Computed values

gamma-InSe, Bi dopant on a Se site, 3a site, CN = 3 (In), d_avg = 2.65 Å; hybrid DFT (HSE06) (remark: may be too deep; spin-orbit coupling matters here, and is left out; not checked against measurements); (-1/0) level relative to the valence band maximum: 0.22 eV; (-1/0) level's depth below the conduction band minimum: 0.93 eV
silanol-terminated SiO2 (α-cristobalite, (101) face) with 4.9 single ≡Si–OH sites per nm², Cl atom (in Cl3HW; bonded to W; Cl-W 2.27 Å) of the adsorbed product of the step O-WCl4* + AlHMe2 → O-WHCl3* + AlMe2Cl (earlier: WCl5 binds at O-H and loses Cl as HCl), adsorbate coverage of 0.61 per nm²; PBEsol ΔSCF on r²SCAN+rVV10 geometries (remark: not checked against measurements; the product may have lower forms; less sure, as electrons probably drifted into a level that the hole pulls down); Cl 2p3/2 binding energy shift relative to Cl bonded to H in gas-phase HCl: -2.64 eV
TaC (Fm-3m), Cd dopant on a Ta site; DFT (r2SCAN) (remark: not checked against measurements); solution energy of Cd relative to bulk Cd and bulk Ta: 5.12 eV
gas-phase protolysis Ni(Me-amd)2 + N2H4 → Ni(Me-amd)(NH2NH) + HMe-amd, HMe-amd: N,N'-dimethylacetamidine, Me-amd: N,N'-dimethylacetamidinate; PW6B95-D3(BJ)//ωB97X-D3(BJ) (remark: the same calculation in ωB97M-V missed its lab check on activation energies; the saddle lies below the separated products); enthalpy barrier at 298 K with respect to the free reactants on the singlet potential energy surface: -23.2 kJ/mol
an intermediate of the gas-phase ligand exchange YCp3 + AlH3 → YHCp2 + AlH2Cp, singlet, with both the old and the new bonds; ωB97M-V//ωB97X-D3(BJ) (remark: not checked against measurements); ΔH(298 K) relative to separated reactants: -85.0 kJ/mol
monoclinic Ga2O3, Fe–S complex (Fe_Ga–S_O), charge 0, spin 5/2, on the O site with 3 Ga at a mean 1.91 Å and the Ga site with 6 O at a mean 2.00 Å, about C1 symmetry, nucleus: Ga with 4 O at 1.83 to 1.86 Å, 3.35 Å from the atom with the most spin; hybrid DFT (HSE06); CQ(⁶⁹Ga): -14.7 MHz; η: 0.75; atomic spin population (Voronoi partitioning): 0.006 electrons; s-orbital spin population in the atom's PAW sphere: 0.002 electrons; atomic p spin population ρp (PAW sphere): 0.003 electrons; integrated d spin density inside the atomic PAW sphere: 0.002 electrons
ferroelectric orthorhombic HfO2, Sr dopant on a Hf site, net magnetization 1 μB (q = +1), 0 μB (q = 0); DFT (r2SCAN) (remark: the same atoms are lower as another defect); generalised configuration coordinate offset ΔQ between the +1 and 0 charge states: 2.97 amu^½ Å; largest single-atom relaxation between charge states +1 and 0: 0.25 Å
hydroxylated α-Al2O3(1-102) (4.1 terminal OH/nm², 4.1 bridging OH/nm²), band of the rock of CH3 bonded to Si (mixed with the antisymmetric Si-C stretch of CH3 bonded to Si; the 2nd highest in wavenumber of 3 such; 2 modes per cell) at the reacting site after the step O-H* + SiMe3(NMe2) → O-SiMe3* + HNMe2, A_cell = 1.2 nm²; r²SCAN+rVV10 (remark: such values missed their lab check in r2SCAN+rVV10; the product may have lower forms); harmonic wavenumber of the lowest mode in the band: 740 cm^-1; highest harmonic frequency in the band: 757 cm^-1
amorphous indium gallium zinc oxide with an atomic ratio of In:Ga:Zn = 2:3:1, O atom (neighbours Ga at 1.88 Å (which has 4 O), In at 2.13 Å (5 O), In at 2.17 Å (6 O); 2.78 Å from the defect) at an O vacancy (charge +2; the missing O was bonded to 2 In, 1 Ga and 1 Zn; nearest metals In at 2.0 Å, Zn at 2.0 Å, In at 2.4 Å, Ga at 2.6 Å and Ga at 3.6 Å), broadened by 1 eV, energy scale aligned to the experimental peak of ZnO; LAK with a full core hole on r²SCAN geometries (remark: such values missed their lab check; a learned potential made the glass); O K-edge absorption threshold (taken at a cross-section of 0.25 Mb): 531.27 eV; E_centroid (O K-edge XAS, 528–548 eV): 538.41 eV; E_peak (O K-edge XAS, peak 1 of 4): 532.9 eV; position of the 2nd of 4 oxygen K-edge absorption peaks: 535.0 eV; E_peak (O K-edge absorption, peak 3 of 4): 537.9 eV; O K-edge XAS peak position (4th of 4 peaks): 545.0 eV
amorphous ternary oxide containing gallium and zinc in a mole ratio of 1 to 2, Zn atom (bonded to 4 O; 2.81 Å from the defect) at interstitial H (charge +1; as a hydroxyl; nearest metals Zn at 2.5 Å, Zn at 2.5 Å, Zn at 2.5 Å, Zn at 2.8 Å and Zn at 2.8 Å); DFT (r2SCAN) (remark: not checked against measurements; a learned potential made the glass; without the cell's charged background, about 0.2 eV higher per unit of positive charge; with the core hole its sign may differ); initial-state Zn 1s core-level binding energy shift relative to the Zn average in the defect-free film: 0.33 eV; initial-state Zn 1s core-level binding energy shift relative to the same atom in the defect-free structure: 0.07 eV
monoclinic ZrO2 (P21/c), Ti on Zr's site next to interstitial F, charge -2, spin 1/2, about C1 symmetry, nucleus: Zr with 7 O at 2.08 to 2.25 Å, 3.39 Å from the atom with the most spin; DD-PBE0 on HSE06 geometries (remark: hardly checked against measurements for such a metal; the isotropic part is numerically unsure by about 3 MHz; the isotropic part lacks core polarization); ⁹¹Zr Fermi contact term A_iso: -4.23 MHz
aqueous conversion of [YBr(H2O)7]²⁺ (square antiprismatic, singlet) to [YBr(H2O)6]²⁺ (capped octahedral, singlet), water gained or lost referenced to the liquid; ωB97M-V/SMD//B3LYP-D4 with no outer waters (remark: not checked against measurements); standard Gibbs energy change (ΔG°, 25 °C): 12.2 kJ/mol